Calculated properties

Crystal & Space group & Case & Theory & Remark & Result \\
\hline
gaseous Ti(NMe2)(OH) & - & name: (dimethylamido)(hydroxo)titanium & binary-encounter-Bethe (BEB) theory on G0W0 levels//ωB97X-D3(BJ) & not checked against measurements & peak total electron-impact ionization cross section 15.6 Å²; electron energy at the peak of the ionization cross section 76 eV \\
gaseous SnH(vinyl) & - & name: hydrido(vinyl)tin & G0W0@ωB97X-D3(BJ)//ωB97X-D3(BJ) & not checked against measurements & binding energy of occupied level 2 (counted from the highest, with levels of like energy grouped) 10.4 eV; binding energy of occupied level 3 (counted from the highest, with levels of like energy grouped) 10.4 eV; binding energy of occupied level 4 (counted from the highest, with levels of like energy grouped) 13.7 eV; binding energy of occupied level 5 (counted from the highest, with levels of like energy grouped) 15.0 eV; binding energy of occupied level 6 (counted from the highest, with levels of like energy grouped) 16.1 eV; binding energy of occupied level 7 (counted from the highest, with levels of like energy grouped) 18.9 eV \\
a-InGaZnO (In:Ga:Zn = 4:2:3) & - & nearest metal to an H on metal at interstitial H (charge -1) & LAK ΔSCF on r2SCAN geometries & not checked against measurements; a learned potential made the glass; some sites include a lasting rearrangement of the glass; most sites probably have a lower form & scatter (1σ) of the core-level Zn 2p binding-energy shift (over 8 sites where that is Zn) 0.18 eV \\
CH2OH adsorbed on Mo(110) precovered with 2.3 acac per nm² & - & 1.75 nm² cell, acac: acetylacetonate & optB88-vdW//rev-vdW-DF2 & the same calculation in rev-vdW-DF2 missed its lab check on clean surfaces; the layer has a lower arrangement that the search missed & formation energy (against CH4(g), H2O(g) and H2(g)) 1.04 eV \\
interstitial Cl in amorphous In-Ga-Zn oxide (In:Ga:Zn = 5:1:6) & - & Fermi level at the conduction band minimum, against ½Cl2 & HSE06 (relaxed in HSE06) & a learned potential made the glass; not checked against measurements & standard deviation over sites of the formation energy (charge -1) 0.28 eV \\
CH$_{3}$CCHC(CH$_{3}$)O adsorbed on CoSi$_{2}$(110) exposing both Co and Si atoms & - & - & r2SCAN+rVV10//rev-vdW-DF2 & the same calculation in rev-vdW-DF2 missed its lab check & formation energy (against CH4(g), H2O(g) and H2(g)) 3.98 eV \\
InAl7N8 & Cm & Li on In's site, an ordered alloy & r2SCAN & - & unpaired electrons (charge -1) 1; unpaired electrons (charge -2) 0.0 \\
gaseous SbCl3(PMe3) & - & name: trichloro(trimethylphosphine)antimony & ωB97X-D3(BJ) & - & Sb-Cl distance (center to ligand) 2.486 Å; Sb-P distance 2.524 Å; smallest Cl-Sb-Cl angle 116 degrees; largest Cl-Sb-Cl angle 117 degrees; Cl-Sb-P angle 79 degrees \\
regular Si-O bond near the interface of SiO2 on relaxed Si0.25Ge0.75(001) & - & 0.4 Å into the Si0.25Ge0.75 from interface 1, total charge 0, reaction: Si-O + H2 → Si-H + H-O & r2SCAN + harmonic transition-state theory & one path at one site in one model; only H's modes are counted; no tunnelling; not checked against measurements & kinetic isotope effect on the forward rate, hydrogen over deuterium (at 125 °C) 2.1; kinetic isotope effect on the forward rate, hydrogen over deuterium (at 400 °C) 2.1 \\
the gas-phase oxidative addition Ir(Me-amd)(CO)2 + CH3OH → IrH(Me-amd)(CH3O)(CO)2 & - & Me-amd: N,N'-dimethylacetamidinate & ωB97X-D3(BJ) & - & Hirshfeld charge on the Ir in the first reactant 0.06 e; O-H distance (reacting bond in the second reactant) 0.96 Å; O-H Mayer bond order (reacting bond in the second reactant) 0.98; Hirshfeld charge on the O in the second reactant -0.26 e \\
clean m-HfO$_{2}$($\bar{1}$11) & - & surface Hf atom (bonded to 6 O, and to Cl of the adsorbate; 1.4 Å below the adsorbate-free surface's top heavy atom; Hf-O 2.07 to 2.13 Å, Hf-adsorbate Cl 2.93 Å; one of 2 alike) beside the adsorbed product of the step SiCl3* → SiCl2* + Cl* (earlier: Si2Cl6 dissociates at its bond to SiCl3; SiCl3 = trichlorosilyl), coverage 0.76 per nm² & HSE06 ΔSCF on r2SCAN+rVV10 geometries & its lab check passed, but had no case like this; the product may have lower forms; less sure for a transition metal in a compound & core-level Hf 4f7/2 binding-energy shift (relative to the substrate's own line) 0.11 eV \\
layered hexagonal (held flat) GaN with Mg on 8.33% of the cation sites and Si on 8.33% of the cation sites & - & clamped to the wurtzite phase's (0001) plane at 0% biaxial strain, one quasi-random Ga40Mg4Si4N48 cell & r2SCAN+rVV10 & - & effective coordination number of N 3.2; mean bond length of N 1.845 Å \\
interstitial H near the h-BN/monolayer MoS$_{2}$ interface & - & 3.6 Å into the h-BN from interface 2, bonded to 1 N at charge +1, bonded to 2 B at charge -1 & HSE06+D3(BJ) & one site in one model; a metastable level; includes a wider rearrangement of the stack; not converged with the cell's size; this method missed its lab check; includes rebonding & mass-weighted displacement ΔQ between the charge states (0/-1) 38.0 amu^½ Å \\
previously adsorbate-free (111) face of Cu$_{2}$O loaded with 2.4 HCl per square nanometer & - & 1.24 nm² cell & HSE06//r2SCAN+rVV10 & a rebuilt layer, which a real surface needn't reach & highest occupied level of the slab's upper half (relative to vacuum) -5.70 eV; lowest unoccupied level of the slab's upper half (relative to vacuum) -3.15 eV \\
(2×1)-reconstructed diamond(100) surface, each dimer carbon bonded to a single H & - & etch step (*C)2(*CH)CH + HCl(g) → (*C)2(*CH)CCl + H2(g) (HCl replacing H), 1.01 nm² cell & RPBE//r2SCAN+rVV10 & r2SCAN+rVV10 missed its lab check on barriers & activation barrier (from the adsorbed state) 3.15 eV; transition-state energy (relative to the separated reactants) 3.22 eV; reverse barrier (from the adsorbed products) 2.26 eV; overall barrier (largest rise from any state to a later one, desorption included) 3.22 eV \\
Y-doped InGaZnO$_{4}$ (R3m, 11.1% of Ga sites substituted, 1.4×10²¹ cm⁻³) & - & crystal with Ga and Zn in separate layers, periodic array of neutral dopants, at the undoped r2SCAN lattice, no spin-orbit coupling & LAK on r2SCAN geometries & not checked against measurements & band velocity relative to the undoped band's (corrected for the array's band folding, conduction band, at the level that one electron per dopant would reach) 1; spectral weight kept by the unfolded band (conduction band, at the level that one electron per dopant would reach) 95 %; share of the band on Y (conduction band, at the level that one electron per dopant would reach) 1.3 %; share of the band on the replaced atom before doping (conduction band, at the level that one electron per dopant would reach) 1.9 % \\
interstitial H in amorphous In-Ga-Mg oxide (In:Ga:Mg = 1:1:1) & - & mean over sites & DD-PBE0 & a learned potential made the glass; not checked against measurements & lowest single-hop barrier (charge +1, the proton moves to another O) 0.74 eV \\
a-InGaZnO (In:Ga:Zn = 1:1:2) & - & O atom (bonded to 2 In and 1 Ga; 3.21 Å from the defect) at an O vacancy with one H 4.3 Å away (charge -1; as H on metal; the missing O was bonded to 2 In and 2 Zn; the metals nearest to the vacant site are In at 1.7 Å, Zn at 1.9 Å, Zn at 2.0 Å, Zn at 2.6 Å and Zn at 3.3 Å) & r2SCAN & not checked against measurements; a learned potential made the glass; it may ionize in a larger cell; metals trap two of the electrons, and in HSE06 such forms are almost never as stable as charge +1; includes a lasting rearrangement of the glass; without the cell's charged background, about 0.2 eV higher per unit of positive charge; with the core hole its sign may differ & initial-state O 1s binding-energy shift (relative to its element's mean in the defect-free film) 0.15 eV; initial-state O 1s binding-energy shift (relative to the same atom without the defect) -0.03 eV \\
Ni3Al & Pm-3m & N trapped at a vacancy of Al & RPBE on rescaled r2SCAN geometries & not checked against measurements; run without spin, though r2SCAN would give the crystal moments & log10 of the vacancies per host atom needed to trap half of the N (100 °C) -7.7; log10 of the vacancies per host atom needed to trap half of the N (400 °C) -5.2; log10 of the vacancies per host atom needed to trap half of the N (800 °C) -4.0 \\
beta-Si3N4 & P63/m & Au on Si's site, charge -3 & r2SCAN & such values missed their lab check; the frozen core may make Si's shifts 10 to 20% too large & initial-state Si 2p binding-energy shift from the perfect crystal (one atom 3.4 Å from the defect's centre) -2.06 eV; initial-state Si 2p binding-energy shift from the perfect crystal (one atom 3.5 Å from the defect's centre) -2.11 eV \\
monoclinic ZrO2 & P21/c & Nb on Zr's site next to a vacancy of O, charge -1, spin 1, on the O site with 4 Zr at a mean 2.21 Å, about C1 symmetry, nucleus: O with 3 Zr at 2.05 to 2.15 Å, 3.58 Å from the atom with the most spin & r2SCAN on HSE06 geometries & - & quadrupole coupling eQVzz/h of ¹⁷O -0.61 MHz; net spin on the atom (in its Voronoi cell) 0.031 electrons \\
O interstitial near the amorphous HfO$_{2}$/amorphous InGaZn$_{4}$O$_{7}$ interface & - & 2.4 Å into the amorphous HfO2 from interface 1, bonded to 3 Hf + 1 O at charge +2, bonded to 4 Hf at charge -2, Fermi level at the VBM of amorphous InGaZn4O7, against O2 molecules & HSE06 & one site in one model; its depth differs with its charge; not checked against measurements & formation energy (charge +1) 0.12 eV \\
clean MgO(100) surface & - & etch step CF4(g) → CF3 (on 1 Mg and 1 O) + F (on 1 Mg), with the surface's Mg-O parted (CF4 breaking its C-F bond), 1.41 nm² cell & rev-vdW-DF2//r2SCAN+rVV10 & not checked against measurements & adsorption energy before reaction (negative if bound) -0.18 eV; reaction energy (from the separated reactants to the product) -0.47 eV \\
AlN (aluminum nitride) & - & N-site vacancy adjacent to a Ca-on-Al substitution, net spin 1 μB at charge -1 and 0 μB at charge -2 & r2SCAN + one-dimensional multiphonon theory with HSE06 coupling & a lower electronic state was found; depends on where the coupling is taken; such values missed their lab check badly, and real capture can be far faster & direct multiphonon capture cross-section at 300 K (electron capture at charge -1) 9.3e-21 cm² \\
Si$_{2}$N$_{2}$O (disilicon dinitride oxide) & Cmc2$_{1}$ & B-on-Si substitution adjacent to an Al-on-Si substitution, charge +1, spin 3/2, about C1 symmetry, nucleus: Si with 1 O at 1.60 Å and 3 N at 1.70 to 1.77 Å, 3.45 Å from the atom with the most spin & PBEsol on HSE06 geometries & the isotropic part lacks core polarization & isotropic ²⁹Si hyperfine coupling a 5.75 MHz; axial ²⁹Si hyperfine coupling b (A∥ = a + 2b) 0.12 MHz \\
GaN (gallium nitride) & - & native N interstitial adjacent to a P-on-N substitution, charge 0, spin 1/2, about Cs symmetry, nucleus: Ga with 4 N at 1.93 to 1.96 Å, 5.07 Å from the atom with the most spin, mean of 2 alike & r2SCAN on HSE06 geometries & the isotropic part lacks core polarization; in a test radical the isotropic part was over 25% off the all-electron value & isotropic ⁶⁹Ga hyperfine coupling a 28.7 MHz; axial ⁶⁹Ga hyperfine coupling b (A∥ = a + 2b) 2.16 MHz \\
gas-phase formation of WOCl$_{4}$ and HF from WOCl$_{3}$F and HCl by protonolysis & - & - & transition-state theory with Eckart tunneling on r2SCAN-D4//ωB97X-D3(BJ) & the same calculation in ωB97M-V missed its lab check on rates & log10 of the rate constant in cm³ molecule⁻¹ s⁻¹ (100 °C, high-pressure limit) -19.6; log10 of the rate constant in cm³ molecule⁻¹ s⁻¹ (200 °C, high-pressure limit) -18.4; log10 of the rate constant in cm³ molecule⁻¹ s⁻¹ (300 °C, high-pressure limit) -17.6; log10 of the rate constant in cm³ molecule⁻¹ s⁻¹ (400 °C, high-pressure limit) -16.9 \\
GaAlAs2 (P-4m2) with C on 12.5% of the Al sites (1.4×10²¹ cm⁻³) & - & ordered alloy, periodic array of neutral dopants, at the undoped r2SCAN lattice, no spin-orbit coupling & HSE06 on r2SCAN geometries & not checked against measurements & calculated mean energy of the minority-spin impurity band in the gap (above the valence band edge) 1.65 eV; calculated bottom of the minority-spin impurity band in the gap (above the valence band edge) 1.03 eV; calculated top of the minority-spin impurity band in the gap (above the valence band edge) 1.81 eV; filling of the minority-spin impurity band in the gap 25 %; share on C of the minority-spin impurity band in the gap 20 %; share on C's neighbors of the minority-spin impurity band in the gap 36 % \\
vapor-phase conversion of SiH(CH$_{3}$)$_{2}$(N(CH$_{3}$)$_{2}$) to Si(CH$_{3}$)$_{3}$(N(CH$_{3}$)$_{2}$) through ligand exchange with Al(CH$_{3}$)$_{3}$ (coproduct AlH(CH$_{3}$)$_{2}$) & - & - & transition-state theory with Eckart tunneling on ωB97M-V//ωB97X-D3(BJ) & not checked against measurements & log10 of the reaction probability per collision (100 °C, high-pressure limit) -17.9; log10 of the reaction probability per collision (200 °C, high-pressure limit) -15.8; log10 of the reaction probability per collision (300 °C, high-pressure limit) -14.4; log10 of the reaction probability per collision (400 °C, high-pressure limit) -13.4 \\
bare α-Al2O3(0001) & - & reaction SiH4 → SiH3* + H* (dissociative adsorption), 1.37 nm² cell & transition-state theory on RPBE//r2SCAN+rVV10 & r2SCAN+rVV10 missed its lab check on barriers; other bonds change too & log10 of the rate of crossing the barrier in s⁻¹ (from the gas at 1 Torr, per free site, 100 °C) -4.9; log10 of the rate of crossing the barrier in s⁻¹ (from the gas at 1 Torr, per free site, 200 °C) -3.4; log10 of the rate of crossing the barrier in s⁻¹ (from the gas at 1 Torr, per free site, 300 °C) -2.5; log10 of the rate of crossing the barrier in s⁻¹ (from the gas at 1 Torr, per free site, 400 °C) -1.8 \\
gaseous Co(OMe)2 & - & name: dimethoxocobalt & binary-encounter-Bethe (BEB) theory on Hartree-Fock orbitals with an ωB97M-V threshold & not checked against measurements & electron-impact ionization rate coefficient (Maxwellian electrons, kT = 2 eV) 1.8e-16 m³/s \\
amorphous In-Ga oxide (In:Ga = 1:5) & - & O atom (bonded to 1 In and 2 Ga; 3.83 Å from the defect) at interstitial H (charge -1; as a hydroxyl; nearest metals Ga at 2.2 Å, Ga at 2.3 Å, Ga at 2.3 Å, Ga at 2.6 Å and Ga at 2.7 Å) & HSE06 on r2SCAN geometries & such values missed their lab check; a learned potential made the glass; metals trap two of the electrons, and in HSE06 such forms are almost never as stable as charge +1; includes a lasting rearrangement of the glass & quadrupole coupling C_Q of ¹⁷O 5.77 MHz \\